DFT results

We ran DD-PBE0 on HSE06 geometries on Zr on Si's site next to interstitial Cu in α-quartz SiO2 (space group P3221) (charge 0, spin 1/2, about C1 symmetry) (remark: this charge is never the stable one) and found that its total copper spin population is 0.42 electrons, its total oxygen spin population is 0.32 electrons, its total silicon spin population is 0.01 electrons and its total zirconium spin population is 0.25 electrons.